First-principles data

formula & space group & case & theory & remark & result \\
\hline
Ag16Zn8CoSn7Te8S24 & Cm & - & r2SCAN+rVV10 & - & calculated band gap 0.00 eV \\
hexagonal Rb₃Mo₁₅Se₁₇ (rubidium molybdenum selenide) & P6₃/m & - & r2SCAN & - & shear modulus 16 GPa; Young's modulus 41 GPa \\
ZnGaAsS & R3m & - & r2SCAN & - & electronic permittivity by r2SCAN 7.95 \\
orthorhombic Ge1 Pt1 S1 & Pca2₁ & - & r2SCAN & - & energy of formation -0.68 eV/atom \\
rhombohedral MgAl₂Se₄ (magnesium aluminum selenide) & R-3m & Al self-interstitial & the study of a defect in DD-RSH-CAM (with r2SCAN+rVV10's lattice and size correction) & - & defect's deepest level by DD-RSH-CAM, from the nearer band edge 1.10 eV \\
Ba3Lu2O6 & Cmce & (101) surface & r2SCAN & - & surface energy 0.82 J/m2 \\
orthorhombic La₃GaO₆ (lanthanum gallium oxide) & Cmc2₁ & - & r2SCANh & - & calculated band gap 5.31 eV \\
cubic ordered Zr₀.₂₅Ti₀.₇₅N & Pm-3m & - & r2SCAN & - & shear modulus 184 GPa; Young's modulus 453 GPa \\
Ti2TaSi2 & P4/mbm & - & r2SCAN & - & net moment 0.00 μB/atom \\
tetragonal Sr-Au-Zn compound Sr₄AuZn₃ & P4/mmm & (1 0 4) surface & RPBE & on (104), next to Sr and Zn & barrier to splitting gaseous N2 in RPBE 0.95 eV; barrier to splitting adsorbed N2 in RPBE 1.06 eV; transition-state energy for splitting N2 in RPBE 0.948 eV; energy of N2's fragments side by side in RPBE -0.79 eV \\
rhombohedral Al2 S5 Se1 Zn3 & R3 & - & G0W0 with the Wannier-Mott model (from r2SCAN) & with the binding by the Wannier-Mott model & calculated optical gap by G0W0 and the Bethe-Salpeter equation 3.84 eV; energy of the lowest direct exciton by G0W0 and the Bethe-Salpeter equation 3.87 eV \\
triclinic C3 Cu2 Se3 & P-1 & - & r2SCAN & - & density 4.97 g/cm³; energy above competing phases 275 meV/atom; cohesive energy 4.60 eV/atom; states at Fermi level 0.11 per eV per atom \\
cubic Co₇NiSi₁₆ (cobalt nickel silicide) & Fm-3m & interstitial P atom & r2SCAN & with one Co atom pushed out of its site & volume that one added P atom takes up 15.6 Å³ \\
trigonal Na-La-Ni compound NaLaNi & P-3m1 & - & r2SCAN & - & energy of formation -0.14 eV/atom \\
rhombohedral ordered Sr₀.₂Ca₀.₈O & R-3m & - & HSE06 & - & calculated least direct gap 5.41 eV \\
Bi6RuO12 & P-1 & - & r2SCAN & - & density 9.02 g/cm³; energy above competing phases 25 meV/atom; cohesive energy 4.06 eV/atom; states at Fermi level 0.17 per eV per atom \\